isolated neutral V–La atom pair, lowest electronic state found, relative to the separate atoms by scalar-relativistic ωB97M-V (remark: not checked against measurements) → interaction energy (0.3 Å apart) 8104.4 eV, interaction energy (0.35 Å apart) 5472.9 eV, interaction energy (0.4 Å apart) 3858.3 eV, interaction energy (0.45 Å apart) 2776.5 eV, interaction energy (0.5 Å apart) 1995.2 eV, interaction energy (0.6 Å apart) 1072.5 eV
an isolated pair of neutral Tc and Pd atoms, lowest electronic state found, relative to the separate atoms by scalar-relativistic CCSD(T) (remark: not checked against measurements; less sure, as one determinant describes the pair poorly) → interaction energy (1.8 Å apart) 2.646 eV, interaction energy (2 Å apart) -0.735 eV, interaction energy (2.2 Å apart) -1.873 eV
isolated neutral Rh–Pt atom pair, lowest electronic state found, relative to the separate atoms by scalar-relativistic PBE0 (remark: not checked against measurements; lacks spin-orbit coupling, which matters here) → interaction energy (1.1 Å apart) 155.1 eV, interaction energy (1.2 Å apart) 96.38 eV, interaction energy (1.3 Å apart) 60.22 eV, interaction energy (1.4 Å apart) 36.37 eV, interaction energy (1.5 Å apart) 21.35 eV, interaction energy (1.6 Å apart) 11.90 eV
an isolated pair of neutral Al and Pt atoms, lowest electronic state found, relative to the separate atoms by scalar-relativistic PBE0 (remark: not checked against measurements) → interaction energy (0.6 Å apart) 812.8 eV, interaction energy (0.7 Å apart) 479.5 eV, interaction energy (0.8 Å apart) 294.4 eV
isolated neutral Xe–Ba atom pair, lowest electronic state found, relative to the separate atoms by scalar-relativistic CCSD(T) (remark: not checked against measurements) → interaction energy (1.5 Å apart) 73.25 eV, interaction energy (1.6 Å apart) 54.71 eV, interaction energy (1.8 Å apart) 29.50 eV, interaction energy (2 Å apart) 16.06 eV, interaction energy (2.2 Å apart) 8.810 eV, interaction energy (2.4 Å apart) 4.834 eV
isolated neutral O–Hf atom pair, lowest electronic state found, relative to the separate atoms by scalar-relativistic Hartree-Fock (remark: not checked against measurements) → interaction energy (0.5 Å apart) 845.5 eV, interaction energy (0.6 Å apart) 462.5 eV, interaction energy (0.7 Å apart) 257.3 eV
isolated neutral Co–La atom pair, lowest electronic state found, relative to the separate atoms by scalar-relativistic LDA (remark: not checked against measurements) → interaction energy (1.3 Å apart) 21.06 eV, interaction energy (1.4 Å apart) 9.115 eV, interaction energy (1.5 Å apart) 1.817 eV, interaction energy (1.6 Å apart) -2.513 eV, interaction energy (1.8 Å apart) -6.155 eV, interaction energy (2 Å apart) -6.654 eV
an isolated pair of neutral B and La atoms, lowest electronic state found, relative to the separate atoms by scalar-relativistic PBE0 (remark: not checked against measurements) → interaction energy (1.6 Å apart) 0.748 eV, interaction energy (1.8 Å apart) -1.734 eV, interaction energy (2 Å apart) -2.554 eV
isolated neutral Ga–Se atom pair, lowest electronic state found, relative to the separate atoms by scalar-relativistic LDA (remark: not checked against measurements) → interaction energy (0.25 Å apart) 10666.6 eV, interaction energy (0.3 Å apart) 6987.5 eV, interaction energy (0.35 Å apart) 4614.9 eV, interaction energy (0.4 Å apart) 3188.6 eV, interaction energy (0.45 Å apart) 2287.7 eV, interaction energy (0.5 Å apart) 1664.3 eV
isolated neutral S–Mo atom pair, lowest electronic state found, relative to the separate atoms by scalar-relativistic MP2 (remark: not checked against measurements) → interaction energy (1.2 Å apart) 43.22 eV, interaction energy (1.3 Å apart) 26.35 eV, interaction energy (1.4 Å apart) 15.14 eV, interaction energy (1.5 Å apart) 7.557 eV, interaction energy (1.6 Å apart) 2.743 eV, interaction energy (2 Å apart) -3.290 eV
isolated neutral Si–Ir atom pair, lowest electronic state found, relative to the separate atoms by scalar-relativistic MP2 (remark: not checked against measurements; lacks spin-orbit coupling, which matters here) → interaction energy (0.9 Å apart) 190.0 eV, interaction energy (1 Å apart) 117.6 eV, interaction energy (1.1 Å apart) 71.36 eV, interaction energy (1.2 Å apart) 42.65 eV, interaction energy (1.3 Å apart) 24.64 eV, interaction energy (1.4 Å apart) 13.04 eV
isolated neutral Na–Co atom pair, lowest electronic state found, relative to the separate atoms by scalar-relativistic ωB97M-V (remark: not checked against measurements) → interaction energy (0.45 Å apart) 800.4 eV, interaction energy (0.5 Å apart) 580.9 eV, interaction energy (0.6 Å apart) 329.0 eV, interaction energy (0.7 Å apart) 200.7 eV, interaction energy (0.8 Å apart) 126.4 eV, interaction energy (0.9 Å apart) 78.88 eV
isolated neutral Mo–La atom pair, lowest electronic state found, relative to the separate atoms by scalar-relativistic Hartree-Fock (remark: not checked against measurements) → interaction energy (0.8 Å apart) 655.9 eV, interaction energy (0.9 Å apart) 419.4 eV, interaction energy (1 Å apart) 272.8 eV, interaction energy (1.1 Å apart) 176.5 eV, interaction energy (1.2 Å apart) 114.9 eV, interaction energy (1.3 Å apart) 74.87 eV
isolated neutral Ir–Hg atom pair, lowest electronic state found, relative to the separate atoms by scalar-relativistic ωB97M-V (remark: not checked against measurements) → interaction energy (0.45 Å apart) 8065.6 eV, interaction energy (0.5 Å apart) 5591.4 eV, interaction energy (0.6 Å apart) 2891.9 eV, interaction energy (0.7 Å apart) 1612.9 eV, interaction energy (0.8 Å apart) 938.7 eV, interaction energy (0.9 Å apart) 564.4 eV
isolated neutral Ga–As atom pair, lowest electronic state found, relative to the separate atoms by scalar-relativistic CCSD(T) (remark: not checked against measurements) → interaction energy (2.2 Å apart) -1.546 eV
isolated neutral S–Ar atom pair, lowest electronic state found, relative to the separate atoms by scalar-relativistic CCSD(T) (remark: not checked against measurements) → interaction energy (0.7 Å apart) 282.8 eV, interaction energy (0.8 Å apart) 192.6 eV, interaction energy (0.9 Å apart) 128.3 eV, interaction energy (1 Å apart) 82.53 eV, interaction energy (1.1 Å apart) 52.47 eV, interaction energy (1.2 Å apart) 33.33 eV
isolated neutral Cd–Tl atom pair, lowest electronic state found, relative to the separate atoms by scalar-relativistic PBE0 (remark: not checked against measurements; lacks spin-orbit coupling, which matters here) → interaction energy (2 Å apart) 4.972 eV, interaction energy (2.2 Å apart) 1.970 eV, interaction energy (2.4 Å apart) 0.619 eV, interaction energy (2.6 Å apart) 0.027 eV, interaction energy (2.8 Å apart) -0.209 eV
isolated neutral Cr–Rb atom pair, lowest electronic state found, relative to the separate atoms by scalar-relativistic CCSD(T) (remark: not checked against measurements) → interaction energy (0.35 Å apart) 4174.7 eV, interaction energy (0.4 Å apart) 2852.4 eV, interaction energy (0.45 Å apart) 2021.8 eV, interaction energy (0.5 Å apart) 1484.4 eV, interaction energy (0.6 Å apart) 853.7 eV, interaction energy (0.7 Å apart) 512.8 eV
isolated neutral Mo–I atom pair, lowest electronic state found, relative to the separate atoms by scalar-relativistic MP2 (remark: not checked against measurements) → interaction energy (2.4 Å apart) -2.658 eV
an isolated pair of neutral B and Te atoms, lowest electronic state found, relative to the separate atoms by scalar-relativistic r²SCAN (remark: not checked against measurements) → interaction energy (0.15 Å apart) 8597.2 eV, interaction energy (0.2 Å apart) 5049.1 eV, interaction energy (0.25 Å apart) 3164.5 eV, interaction energy (0.3 Å apart) 2083.9 eV, interaction energy (0.35 Å apart) 1442.1 eV, interaction energy (0.4 Å apart) 1041.5 eV
isolated neutral Fe–Pd atom pair, lowest electronic state found, relative to the separate atoms by scalar-relativistic Hartree-Fock (remark: not checked against measurements) → interaction energy (0.7 Å apart) 556.3 eV, interaction energy (0.8 Å apart) 320.1 eV, interaction energy (0.9 Å apart) 193.0 eV, interaction energy (1 Å apart) 120.5 eV, interaction energy (1.1 Å apart) 77.65 eV, interaction energy (1.2 Å apart) 51.70 eV
isolated neutral H–Co atom pair, lowest electronic state found, relative to the separate atoms by scalar-relativistic MP2 (remark: not checked against measurements; less sure, as one determinant describes the pair poorly) → interaction energy (1.1 Å apart) -0.259 eV
isolated neutral F–Cd atom pair, lowest electronic state found, relative to the separate atoms by scalar-relativistic PBE0 (remark: not checked against measurements) → interaction energy (0.5 Å apart) 864.6 eV, interaction energy (0.6 Å apart) 479.1 eV, interaction energy (0.7 Å apart) 279.5 eV, interaction energy (0.8 Å apart) 169.7 eV, interaction energy (0.9 Å apart) 105.7 eV, interaction energy (1 Å apart) 66.67 eV
isolated neutral N–Te atom pair, lowest electronic state found, relative to the separate atoms by scalar-relativistic ωB97M-V (remark: not checked against measurements) → interaction energy (1.6 Å apart) -1.130 eV, interaction energy (1.8 Å apart) -2.567 eV